Crystal, Space group, Case, Functional, Volume [Å³/atom]
tetragonal YCu4Al8, #139, biaxially strained by -1% in the (100) plane, PBE, 15.1
monoclinic IrNi3Ge2Si2, #6, -, PBEsol, 13.1